Simulation summary

Within r²SCAN, Sc2GaC (space group R3m) (using the Ti2GaC cell parameters) is found to have an average nearest-neighbour interatomic distance of 2.302 angstrom and a mean Sc-site bond distance (CN = 3) of 2.147 angstrom.
Within Stillinger-Weber (force field), Zn4SSe2Te (space group Pmm2) is found to have an atomic volume of 24 Å3/atom.
PdIn (space group R-3m) was studied in PET-OMAD-S (machine-learned potential), where its atomic volume equals 17 Å3/atom.
Within r2SCAN+D3(BJ), silver zinc phosphate (AgZnPO4) (space group I-4) (+1.6% biaxial strain parallel to (001), zero out-of-plane strain) is found to have a lowest optical phonon frequency at Γ (imaginary shown as negative) of 71.87 1/cm, a mean clamped-ion dielectric constant of 2.889, an isotropically averaged refractive index n(λ → ∞) of 1.700 and an optical birefringence (extraordinary minus ordinary) of -0.016.